Co3Ag2Cu2(11-20) slab in R3m, film thickness 5.2 Å
functional: MACE-MPA-0 (machine-learned potential)
surface energy σ: 1.28 J/m^2